{"compound": "Cu2 O3 Zn1 (100) surface", "space_group": "Pmmn", "system": "3.9 Å thick film", "method": "PBEsol", "surface energy [J/m2]": 0.97}
{"compound": "Au2 Sn1 (101) surface", "space_group": "I4/mmm", "system": "13.6 Å thick film", "method": "WC", "remark": "doubtful: it includes the strain energy of another functional's geometry", "surface energy [J/m2]": 0.73}
{"compound": "YScSe2", "space_group": "R3m", "system": "(11-20) surface, 9.6 Å film", "method": "r2SCAN", "surface energy [J/m2]": 1.01}
{"compound": "MoGe2O6", "space_group": "C2/c", "system": "(001) surface, 7.9 Å film", "method": "SevenNet-l3i5 (machine-learned potential)", "surface energy [J/m2]": 0.92}
{"compound": "Au4CuGa", "space_group": "Cmmm", "system": "(010) surface, 16.3 Å film", "method": "HSE06", "remark": "doubtful: it includes the strain energy of another functional's geometry", "surface energy [J/m2]": 0.79}
{"compound": "Pt1 Rh2 (110) surface", "space_group": "I4/mmm", "system": "9.5 Å thick film", "method": "rev-vdW-DF2", "remark": "doubtful: it includes the strain energy of another functional's geometry", "surface energy [J/m2]": 2.67}
{"compound": "Ni7 W6 (10-11) surface", "space_group": "R-3m", "system": "4.0 Å thick film", "method": "HSE06", "remark": "doubtful: it includes the strain energy of another functional's geometry", "surface energy [J/m2]": 3.08}
{"compound": "Ti2Nb3N5", "space_group": "C2/m", "system": "(001) surface, 19.4 Å film", "method": "r2SCAN-L", "remark": "doubtful: it includes the strain energy of another functional's geometry", "surface energy [J/m2]": 1.83}
{"compound": "Mg1 Ti5 (11-20) surface", "space_group": "P-6m2", "system": "5.8 Å thick film", "method": "r2SCAN", "surface energy [J/m2]": 1.75}
{"compound": "Hf1 Mn2 P2 (100) surface", "space_group": "I4/mmm", "system": "5.7 Å thick film", "method": "HSE06", "remark": "doubtful: it includes the strain energy of another functional's geometry", "surface energy [J/m2]": 0.66}
{"compound": "Cl2 I1 Rb1 Sn1 (110) surface", "space_group": "P-1", "system": "13.8 Å thick film", "method": "HSE06", "surface energy [J/m2]": 0.06}
{"compound": "Pt4Ni3Sn", "space_group": "I4/mmm", "system": "(100) surface, 3.9 Å film", "method": "SevenNet-0 (machine-learned potential)", "surface energy [J/m2]": 1.65}
{"compound": "Au1 P4 Sn5 (100) surface", "space_group": "I4/mmm", "system": "3.9 Å thick film", "method": "LDA", "remark": "doubtful: it includes the strain energy of another functional's geometry", "surface energy [J/m2]": 0.67}
{"compound": "Ag1 Bi1 In1 (110) surface", "space_group": "F-43m", "system": "12.0 Å thick film", "method": "PET-OMAD-S (machine-learned potential)", "surface energy [J/m2]": 0.50}
{"compound": "Cr1 La1 Se3 (010) surface", "space_group": "Pnma", "system": "3.9 Å thick film", "method": "PET-OMat-S (machine-learned potential)", "surface energy [J/m2]": 0.39}
{"compound": "LiCaAs", "space_group": "Pnma", "system": "(001) surface, 11.8 Å film", "method": "PBEsol", "surface energy [J/m2]": 0.89}
{"compound": "Hf2 Ir3 Mg1 (101) surface", "space_group": "P4/mmm", "system": "15.0 Å thick film", "method": "PBEsol", "surface energy [J/m2]": 2.51}
{"compound": "Ba1 Ge1 Zn1 (11-20) surface", "space_group": "P63/mmc", "system": "4.4 Å thick film", "method": "PET-OMAD-S (machine-learned potential)", "surface energy [J/m2]": 0.70}
{"compound": "Mg2 S2 Te3 Zn3 (11-20) surface", "space_group": "R3m", "system": "8.4 Å thick film", "method": "PBEsol", "surface energy [J/m2]": 0.30}
{"compound": "Ga2 Pd1 Ru1 (110) surface", "space_group": "Fm-3m", "system": "6.4 Å thick film", "method": "LDA", "remark": "doubtful: it includes the strain energy of another functional's geometry", "surface energy [J/m2]": 1.59}
{"compound": "Ga1 Ir4 Sc5 (110) surface", "space_group": "P4/mmm", "system": "4.5 Å thick film", "method": "r2SCAN", "surface energy [J/m2]": 1.61}
{"compound": "lithium hexafluorostannate (Li2SnF6)", "space_group": "P42/mnm", "system": "(001) face, 13.8 Å thick film", "method": "HSE06", "surface energy [J/m2]": 0.22}
{"compound": "H6 Ru1 Sr2 (110) surface", "space_group": "Fm-3m", "system": "5.3 Å thick film", "method": "PBEsol", "surface energy [J/m2]": 0.71}
{"compound": "Sr4SbBr5", "space_group": "C2/m", "system": "(100) surface, 9.2 Å film", "method": "PBEsol", "surface energy [J/m2]": 0.15}